DFT results

## C6* (ring) → C6* (chain) on NiSi2(111) (Si-terminated), chain-C6: a chain of bare carbon atoms, ring-C6: a ring of bare carbon atoms
r²SCAN+rVV10//rev-vdW-DF2 results
remark: not checked against measurements; the surface itself rearranges
ΔE_rxn (species adsorbed separately): -1.69 eV

## surface reaction CH3CH2CH2C_ads → CH3CH2CHC_ads + H_ads on single-crystal Ru(0001)
rev-vdW-DF2 results
remark: not checked against measurements
ΔE_rxn (species adsorbed separately): -0.26 eV